Calculated properties

## Cl4K2Te (I4/mmm, no. 139)
DFT (LDA) results
remark: without LO-TO splitting
top optical phonon: 261 cm⁻¹

## Cu4Zr2Se3S3 (Cm), -1.5% biaxial strain in the (001) plane
PET-MAD-S 1.6 (machine-learned potential) results
remark: without LO-TO splitting
top optical phonon: 361 cm⁻¹

## CoPd5 (P-62m, no. 189)
MEAM (force field) results
bulk modulus: 234 GPa

## CaAg2SiTe4 (I-42m)
DFT-PBEsol results
remark: without LO-TO splitting
top optical phonon: 344 cm⁻¹

## InLuO8V2 (I-4, no. 82)
r2SCAN+D3(BJ)-ATM results
energy of formation: -2.75 eV per atom

## hexagonal B2Nb
PBEsol+SOC results
volume: 9.1 Å³ per atom

## CdCl6Na2Sn (R3, no. 146)
PET-MAD-S 1.6 (machine-learned potential) results
bulk modulus: 28 GPa

## Ag2AuPt (R3m, no. 160)
DFT-PBEsol results
lowest optical phonon at the zone centre (negative if imaginary): 44.26 cm⁻¹